PBEsol+SOC run on BaPt₂Al₂ [P4/nmm, No. 129] finished: mean density of states in a window of roughly ±0.2 eV centred on E_F = 0.588 states/eV per atom
DFT (r2SCAN) run on YbH₂O₂Cl [P2₁/m, No. 11], (010)-oriented surface, 3.5 Å slab (remark: doubtful: the average over energy may be far from the value at the Fermi level itself, and can even change the other way) finished: mean density of states in a window of roughly ±0.2 eV centred on E_F = 1.860 states/eV per atom
DFT (LDA) run on CsReCl₆ [R3̄, No. 148] finished: mean density of states in a window of roughly ±0.2 eV centred on E_F = 0.628 states/eV per atom, spin polarisation near the Fermi level = 98.63 %, largest on-site spin moment = 1.329 μB
AM05 run on Y₂PdCuAl₄ [Amm2, No. 38], (010)-oriented surface, 8.5 Å slab finished: mean density of states in a window of roughly ±0.2 eV centred on E_F = 0.596 states/eV per atom
DFT (PBEsol) run on PdNiCu₂ [R3̄m, No. 166], (101̄0)-oriented surface, 4.5 Å slab finished: mean density of states in a window of roughly ±0.2 eV centred on E_F = 1.020 states/eV per atom, spin polarisation near the Fermi level = -47.44 %, largest on-site spin moment = 0.635 μB
TM run on CaZnSn [F4̄3m, No. 216], (110)-oriented surface, 11.7 Å slab finished: mean density of states in a window of roughly ±0.2 eV centred on E_F = 0.183 states/eV per atom
HSE12s run on TiNb, (110) film, about 10 Å thick, with Al for the outermost Nb finished: mean density of states in a window of roughly ±0.2 eV centred on E_F = 0.845 states/eV per atom
MVS run on NbRh₂Zn [I4/mmm, No. 139], (100)-oriented surface, 4.0 Å slab finished: mean density of states in a window of roughly ±0.2 eV centred on E_F = 1.047 states/eV per atom
DFT (PBEsol) run on TaNi2Al, (110) film, about 13 Å thick, with Fe for the outermost Ni finished: mean density of states in a window of roughly ±0.2 eV centred on E_F = 0.829 states/eV per atom, spin polarisation near the Fermi level = -4.82 %, largest on-site spin moment = 0.341 μB
DFT (PBEsol) run on PdAu₃Cu₂In₃ [P6̄2m, No. 189], (101̄0)-oriented surface, 6.6 Å slab finished: mean density of states in a window of roughly ±0.2 eV centred on E_F = 0.431 states/eV per atom
BEEF-vdW run on SrAuAs [I4₁md, No. 109] finished: mean density of states in a window of roughly ±0.2 eV centred on E_F = 0.242 states/eV per atom
hybrid DFT (HSE06) run on Ti2AlN [P63/mmc], (10-10) surface, 10.3 Å film finished: mean density of states in a window of roughly ±0.2 eV centred on E_F = 0.550 states/eV per atom
AM05 run on YRh2Sn [P63/mmc], (10-10) surface, 3.8 Å film finished: mean density of states in a window of roughly ±0.2 eV centred on E_F = 0.799 states/eV per atom
DFT (PBEsol) run on LaAuSi [P6̄m2, No. 187], (112̄0)-oriented surface, 4.3 Å slab finished: mean density of states in a window of roughly ±0.2 eV centred on E_F = 0.974 states/eV per atom
DFT (PBEsol) run on Eu2PBr [R-3m], (11-20) surface, 6.3 Å film finished: mean density of states in a window of roughly ±0.2 eV centred on E_F = 1.958 states/eV per atom, spin polarisation near the Fermi level = 99.98 %, largest on-site spin moment = 6.851 μB
hybrid DFT (HSE06) run on Pt2CuIn4 [R-3m], (10-11) surface, 3.7 Å film finished: mean density of states in a window of roughly ±0.2 eV centred on E_F = 0.471 states/eV per atom
DFT (r2SCAN) run on Sc₂SbSe [P6̄m2, No. 187] finished: mean density of states in a window of roughly ±0.2 eV centred on E_F = 0.444 states/eV per atom, Fermi velocity averaged over the Fermi surface = 4.336 10⁵ m/s
DFT (LDA) run on Ca₂CuO₃ [Immm, No. 71], (100)-oriented surface, 9.7 Å slab finished: mean density of states in a window of roughly ±0.2 eV centred on E_F = 0.208 states/eV per atom
DFT (LDA) run on NiAgSe3 [C2/m] finished: mean density of states in a window of roughly ±0.2 eV centred on E_F = 0.436 states/eV per atom
r2SCAN+rVV10 run on CaPtZnAl₂ [I4mm, No. 107] finished: mean density of states in a window of roughly ±0.2 eV centred on E_F = 0.456 states/eV per atom
HSE06+D3(BJ) run on Hf₂TaSe₆ [R3̄, No. 148] finished: mean density of states in a window of roughly ±0.2 eV centred on E_F = 0.341 states/eV per atom
DFT (r2SCAN) run on Pd₂Au₅Ag₂, (001) thin film, approximately 8 Å thick, indexed in the ordered unit cell, with Hg on the outermost Au sites finished: mean density of states in a window of roughly ±0.2 eV centred on E_F = 0.290 states/eV per atom
DFT (r2SCAN) run on Sc₂Zr₃Ni₂ [C2/m, No. 12], (110)-oriented surface, 9.3 Å slab finished: mean density of states in a window of roughly ±0.2 eV centred on E_F = 1.141 states/eV per atom
r2SCAN+SOC run on Sc2ZrGa2 [P4/mbm], (101) surface, 12.3 Å film (remark: doubtful: the cells may differ in a second way, such as a distortion that only some of them made, so their differences needn't come from the stated change) finished: mean density of states in a window of roughly ±0.2 eV centred on E_F = 0.997 states/eV per atom